Simulation summary

Q: What does r²SCAN give for Zr₂RhGa₈ (P4/mmm, no. 123)?
A: The Im ε_inter at ħω = 3 eV is 18 and the Im ε_inter at ħω = 5 eV is 11.

Task: estimate the r²SCAN result for HfZr₂Ir₂PdAl₃ (Amm2, no. 38).
Answer: Im ε_inter at ħω = 3 eV 14 and Im ε_inter at ħω = 5 eV 10

Q: What does r²SCAN give for Pd6Cu5Ge (Immm)?
A: The Im ε_inter at ħω = 3 eV is 9.9 and the Im ε_inter at ħω = 5 eV is 5.6.

Task: estimate the r2SCAN+rVV10 result for RaLaBr₄ (C2/c, no. 15).
Answer: Im ε_inter at ħω = 3 eV 0.15 and Im ε_inter at ħω = 5 eV 0.13

Q: What does r²SCAN give for Sc₂Ag₃Sn₃ (Pmmm, no. 47)?
A: The Im ε_inter at ħω = 3 eV is 12 and the Im ε_inter at ħω = 5 eV is 7.8.

Task: estimate the r²SCAN result for Sr₂InSn₂ (C2/m, no. 12).
Answer: Im ε_inter at ħω = 3 eV 15 and Im ε_inter at ħω = 5 eV 5.0

Task: estimate the r²SCAN result for YSc₃Fe (Pm-3m, no. 221).
Answer: Im ε_inter at ħω = 3 eV 12 and Im ε_inter at ħω = 5 eV 4.9

Task: estimate the r²SCAN result for LiTbCu2P2 (P-3m1).
Answer: Im ε_inter at ħω = 3 eV 13 and Im ε_inter at ħω = 5 eV 9.3

Q: What does r²SCAN give for MAB phase Mn₂AlB₂?
A: The Im ε_inter at ħω = 3 eV is 13 and the Im ε_inter at ħω = 5 eV is 9.1.

Q: What does r²SCAN give for La₂Ir₃AuSb₄ (P-4m2, no. 115)?
A: The Im ε_inter at ħω = 3 eV is 12 and the Im ε_inter at ħω = 5 eV is 8.6.

Q: What does r²SCAN give for BaMg₂Ga (Cmcm, no. 63)?
A: The Im ε_inter at ħω = 0.5 eV is 30, the Im ε_inter at ħω = 0.75 eV is 24, the Im ε_inter at ħω = 1 eV is 25, the Im ε_inter at ħω = 1.25 eV is 23, the Im ε_inter at ħω = 1.5 eV is 24 and the Im ε_inter at ħω = 2 eV is 22.

Q: What does r²SCAN give for La₅Ni₅Zn₂ (C2/m, no. 12)?
A: The Im ε_inter at ħω = 0.5 eV is 87, the Im ε_inter at ħω = 0.75 eV is 48, the Im ε_inter at ħω = 1 eV is 33, the Im ε_inter at ħω = 1.25 eV is 26, the Im ε_inter at ħω = 1.5 eV is 26 and the Im ε_inter at ħω = 2 eV is 22.

Task: estimate the r²SCAN result for Er₂Zn₁₇ (R-3m, no. 166).
Answer: Im ε_inter at ħω = 3 eV 23 and Im ε_inter at ħω = 5 eV 5.4

Task: estimate the r²SCAN result for HfNb₈ (C2/m, no. 12).
Answer: Im ε_inter at ħω = 0.5 eV 145, Im ε_inter at ħω = 0.75 eV 61, Im ε_inter at ħω = 1 eV 29, Im ε_inter at ħω = 1.25 eV 20, Im ε_inter at ħω = 1.5 eV 18 and Im ε_inter at ħω = 2 eV 15

Q: What does r2SCAN+rVV10 give for Y8AsTe4S3 (R-3m)?
A: The Im ε_inter at ħω = 0.5 eV is 66, the Im ε_inter at ħω = 0.75 eV is 41, the Im ε_inter at ħω = 1 eV is 13, the Im ε_inter at ħω = 1.25 eV is 7.0, the Im ε_inter at ħω = 1.5 eV is 7.0 and the Im ε_inter at ħω = 2 eV is 12.

Task: estimate the r²SCAN result for BaSrAgZn (Amm2, no. 38).
Answer: Im ε_inter at ħω = 0.5 eV 67, Im ε_inter at ħω = 0.75 eV 52, Im ε_inter at ħω = 1 eV 32, Im ε_inter at ħω = 1.25 eV 22, Im ε_inter at ħω = 1.5 eV 14 and Im ε_inter at ħω = 2 eV 6.8

Task: estimate the r²SCAN result for Nb₂ZnIn (P4/mmm, no. 123).
Answer: Im ε_inter at ħω = 0.5 eV 45, Im ε_inter at ħω = 0.75 eV 51, Im ε_inter at ħω = 1 eV 29, Im ε_inter at ħω = 1.25 eV 21, Im ε_inter at ħω = 1.5 eV 19 and Im ε_inter at ħω = 2 eV 18

Q: What does r²SCAN give for VMo₂ (Cmcm, no. 63)?
A: The Im ε_inter at ħω = 3 eV is 23 and the Im ε_inter at ħω = 5 eV is 15.

Q: What does r²SCAN give for LaYPd₄ (F-43m, no. 216)?
A: The Im ε_inter at ħω = 0.5 eV is 65, the Im ε_inter at ħω = 0.75 eV is 57, the Im ε_inter at ħω = 1 eV is 52, the Im ε_inter at ħω = 1.25 eV is 29, the Im ε_inter at ħω = 1.5 eV is 30 and the Im ε_inter at ħω = 2 eV is 18.

Q: What does r²SCAN give for VNi₂P₃ (Pmc2₁, no. 26)?
A: The Im ε_inter at ħω = 3 eV is 15 and the Im ε_inter at ħω = 5 eV is 14.

Task: estimate the r²SCAN result for Ca₂CuAu₄Ga₃ (P-4m2, no. 115).
Answer: Im ε_inter at ħω = 3 eV 5.8 and Im ε_inter at ħω = 5 eV 6.1

Task: estimate the r²SCAN result for Mg₈AuGa₂ (C2/m, no. 12).
Answer: Im ε_inter at ħω = 3 eV 9.5 and Im ε_inter at ħω = 5 eV 1.8

Q: What does r²SCAN give for Ag₅Zn (R-3c, no. 167)?
A: The Im ε_inter at ħω = 0.5 eV is 48, the Im ε_inter at ħω = 0.75 eV is 21, the Im ε_inter at ħω = 1 eV is 21, the Im ε_inter at ħω = 1.25 eV is 21, the Im ε_inter at ħω = 1.5 eV is 13 and the Im ε_inter at ħω = 2 eV is 3.7.

Q: What does r²SCAN give for Ca₂PtGe₃ (P6/mmm, no. 191)?
A: The Im ε_inter at ħω = 0.5 eV is 20, the Im ε_inter at ħω = 0.75 eV is 26, the Im ε_inter at ħω = 1 eV is 23, the Im ε_inter at ħω = 1.25 eV is 15, the Im ε_inter at ħω = 1.5 eV is 8.7 and the Im ε_inter at ħω = 2 eV is 15.